Calculated properties

hybrid DFT (HSE06) predicts that ordered Al0.7In0.1Ga0.2As0.4Sb0.6 in Pm (remark: doubtful: it includes the strain energy of another functional's geometry) has an excess enthalpy over a mechanical mixture of Cm In4GaAs2Sb3 and Cm Al4GaAs2Sb3 of 2.277 meV/atom.